First-principles data

Mg2P2Se6 in R-3 by r2SCAN+rVV10 -> net magnetic moment 0.00 μB/atom
W2PaYN6 in Imm2 by DFT-r2SCAN -> net magnetic moment 0.00 μB/atom
WTa5Se3 in Pmmn by DFT-r2SCAN -> net magnetic moment 0.00 μB/atom
GaCoFeGe in F-43m by DFT-r2SCAN -> net magnetic moment 0.00 μB/atom
CaCl2 in R-3m by r2SCAN+rVV10 -> net magnetic moment 0.00 μB/atom
MnKP in P4/nmm by r2SCAN+rVV10 -> net magnetic moment 0.00 μB/atom
Ag8Mg5 in I4/m by DFT-r2SCAN -> net magnetic moment 0.00 μB/atom
Zr3Hf2P2Te4 in R-3m by r2SCAN+rVV10 -> net magnetic moment 0.00 μB/atom